Simulation summary

When Cu2PbSiTe4 (I222, #23) is calculated with PBEsol, the reflectance (589 nm) is 49.09 %, the 589 nm refractive index is 4.354, the extinction coefficient at 589 nm is 2.354, the 193 nm refractive index is 1.201 and the extinction coefficient at 193 nm is 2.068. When Ca3Mg2Au2P4 (P-3m1) is calculated with EV93, the reflectance (589 nm) is 37.86 %, the 589 nm refractive index is 4.072, the extinction coefficient at 589 nm is 0.697, the 193 nm refractive index is 1.224 and the extinction coefficient at 193 nm is 2.000. When ordered In2S2Se0.5Te0.5 (C2/m, #12) is calculated with r²SCAN, the reflectance (589 nm) is 45.40 %, the 589 nm refractive index is 2.743, the extinction coefficient at 589 nm is 2.467, the 193 nm refractive index is 1.441 and the extinction coefficient at 193 nm is 1.831. We ran r²SCAN on Ta5V3 (P4/mmm, #123) (remark: doubtful: two programs disagree under PBEsol) and found that its reflectance (589 nm) is 44.81 %, its 589 nm refractive index is 2.880, its extinction coefficient at 589 nm is 2.412 and its extinction coefficient at 193 nm is 2.835. We ran LAK on In2B2Al3As7 (R3m, #160) (-3% biaxial strain in the (0001) plane) and found that its reflectance (589 nm) is 30.23 %, its 589 nm refractive index is 3.413, its extinction coefficient at 589 nm is 0.304, its 193 nm refractive index is 1.547 and its extinction coefficient at 193 nm is 2.781. We ran HSE06+BSE on tetragonal SrSnO3 (I4/mcm) (-2.4% uniaxial strain along [110]) and found that its reflectance (589 nm) is 11.55 % and its 589 nm refractive index is 2.030. When CsInBiH (P3m1) (-1% biaxial strain in the (0001) plane) is calculated with HSE06, the reflectance (589 nm) is 24.78 %, the 589 nm refractive index is 2.898, the extinction coefficient at 589 nm is 0.467, the 193 nm refractive index is 1.212 and the extinction coefficient at 193 nm is 1.738. We ran r²SCAN on Co2TaMg (Fm-3m, #225) (on the lattice of MgTaIr2) and found that its reflectance (589 nm) is 58.53 %, its 589 nm refractive index is 4.894, its extinction coefficient at 589 nm is 3.530, its 193 nm refractive index is 1.456 and its extinction coefficient at 193 nm is 1.783. When Al3NiFe2 (P4/mmm, #123) is calculated with PBEsol, the reflectance (589 nm) is 52.15 %, the 589 nm refractive index is 2.378, the extinction coefficient at 589 nm is 2.910, the 193 nm refractive index is 2.297 and the extinction coefficient at 193 nm is 2.307. We ran v2-sregTM on Ni3Ti (Fm-3m, #225) and found that its reflectance (589 nm) is 54.72 %, its 589 nm refractive index is 3.994, its extinction coefficient at 589 nm is 3.216, its 193 nm refractive index is 0.710 and its extinction coefficient at 193 nm is 1.659. When CsCl-type GeTe is calculated with LDA, the reflectance (589 nm) is 74.99 %, the 589 nm refractive index is 2.242, the extinction coefficient at 589 nm is 5.035, the 193 nm refractive index is 0.658 and the extinction coefficient at 193 nm is 2.252. In the lab, GeTe (R3m) shows a refractive index of 6. We ran mBEEF on Ti3Fe4Ga (P4/mmm) and found that its reflectance (589 nm) is 55.77 %, its 589 nm refractive index is 5.241, its extinction coefficient at 589 nm is 2.906, its 193 nm refractive index is 1.104 and its extinction coefficient at 193 nm is 2.403. We ran PBEsol on WO3 (P6/mmm, #191) and found that its reflectance (589 nm) is 30.83 %, its 589 nm refractive index is 3.279, its extinction coefficient at 589 nm is 0.808, its 193 nm refractive index is 1.708 and its extinction coefficient at 193 nm is 1.044. In experiments on WO3 (P21/c), the refractive index is 2.5 (single crystal, 298 K, mean of principal indices, modified Chaulnes method). When L12 Pd3Sn (Pm-3m) (-1.5% biaxial strain in the (111) plane) is calculated with r²SCAN, the reflectance (589 nm) is 68.52 %, the 589 nm refractive index is 3.197, the extinction coefficient at 589 nm is 4.796, the 193 nm refractive index is 1.507 and the extinction coefficient at 193 nm is 1.704. When Al3Au2PtZr2Hf (Amm2, #38) (-4.5% biaxial strain in the (001) plane) is calculated with r²SCAN, the reflectance (589 nm) is 52.04 %, the 589 nm refractive index is 3.549, the extinction coefficient at 589 nm is 2.984, the 193 nm refractive index is 1.990 and the extinction coefficient at 193 nm is 2.139. We ran HSE06+BSE on GaCsSe2 (Immm, #71) (at 8 GPa) and found that its reflectance (589 nm) is 18.96 % and its 589 nm refractive index is 2.543. We ran PBEsol on ordered ZrAuAl0.25Ga0.75 (P-43m, #215) and found that its reflectance (589 nm) is 53.82 %, its 589 nm refractive index is 5.180, its extinction coefficient at 589 nm is 2.584 and its extinction coefficient at 193 nm is 2.070. When MgCa3O12 (C2, #5) is calculated with r²SCAN, the reflectance (589 nm) is 8.706 %, the 589 nm refractive index is 1.837, the extinction coefficient at 589 nm is 0.000, the 193 nm refractive index is 1.833 and the extinction coefficient at 193 nm is 0.443. When ordered Tl2Cd0.5Hg0.5Te2 (P2/m, #10) is calculated with LDA, the reflectance (589 nm) is 51.21 %, the 589 nm refractive index is 4.611, the 193 nm refractive index is 0.909 and the extinction coefficient at 193 nm is 1.725. We ran PBEsol on Rh8Nb (I4/mmm, #139) and found that its reflectance (589 nm) is 68.44 %, its 589 nm refractive index is 3.541, its extinction coefficient at 589 nm is 4.925, its 193 nm refractive index is 0.714 and its extinction coefficient at 193 nm is 2.218. We ran r²SCAN on corundum-type V2O3 (+1% biaxial strain in the (11-20) plane, other dimensions held) and found that its reflectance (589 nm) is 12.12 %, its 589 nm refractive index is 1.805, its extinction coefficient at 589 nm is 0.589, its 193 nm refractive index is 2.684 and its extinction coefficient at 193 nm is 1.247. We ran r²SCAN on RuTi3 (Pm-3n, #223) and found that its reflectance (589 nm) is 67.78 %, its 589 nm refractive index is 3.119, its extinction coefficient at 589 nm is 4.664, its 193 nm refractive index is 0.970 and its extinction coefficient at 193 nm is 2.612. When TiCdO3 (Pnma, #62) is calculated with G0W0+BSE, the reflectance (589 nm) is 20.21 % and the 589 nm refractive index is 2.634. We ran PBEsol on Ba4PbSeI2 (P2/m) (-4.5% biaxial strain in the (001) plane) and found that its reflectance (589 nm) is 24.15 %, its 589 nm refractive index is 2.307, its extinction coefficient at 589 nm is 1.109, its 193 nm refractive index is 1.617 and its extinction coefficient at 193 nm is 1.527. We ran r²SCAN on RuZrSi (P-62m, #189) (+4.5% uniaxial strain along [11-20], other dimensions held) (remark: doubtful: the k-mesh, or the interpolation on it, may be too coarse) and found that its reflectance (589 nm) is 53.28 %, its 589 nm refractive index is 4.124 and its extinction coefficient at 589 nm is 3.009. When LuRhIn5 (P4/mmm) is calculated with MS1, the reflectance (589 nm) is 59.51 %, the 589 nm refractive index is 3.236, the extinction coefficient at 589 nm is 3.745, the 193 nm refractive index is 1.154 and the extinction coefficient at 193 nm is 2.232. When Cs2SnCl4I2 (I4/mmm) is calculated with revTPSS, the reflectance (589 nm) is 12.26 %, the 589 nm refractive index is 2.075, the extinction coefficient at 589 nm is 0.070, the 193 nm refractive index is 2.152 and the extinction coefficient at 193 nm is 0.726. When Lu2Mo2C3 (C2/m) (+0.75% biaxial strain in the (001) plane) is calculated with PBEsol, the reflectance (589 nm) is 49.08 %, the 589 nm refractive index is 3.362, the extinction coefficient at 589 nm is 2.717, the 193 nm refractive index is 2.045 and the extinction coefficient at 193 nm is 2.129. We ran r²SCAN on Tl3SeO3F3 (R3m, #160) and found that its reflectance (589 nm) is 18.71 %, its 193 nm refractive index is 2.270 and its extinction coefficient at 193 nm is 0.932. We ran PBEsol on CuAg4Ir3 (P2/m, #10) (on the lattice of Co3Ag4Cu) and found that its reflectance (589 nm) is 70.72 %, its 589 nm refractive index is 2.283, its extinction coefficient at 589 nm is 4.517, its 193 nm refractive index is 1.241 and its extinction coefficient at 193 nm is 1.638. We ran PBEsol on Hf3NbC2Si2 (P3m1) and found that its reflectance (589 nm) is 46.23 %, its 589 nm refractive index is 3.263, its 193 nm refractive index is 2.027 and its extinction coefficient at 193 nm is 2.237. We ran SCAN on WAs2 (C2/m, #12) and found that its reflectance (589 nm) is 46.64 %, its 589 nm refractive index is 4.381, its extinction coefficient at 589 nm is 1.971, its 193 nm refractive index is 2.080 and its extinction coefficient at 193 nm is 3.077.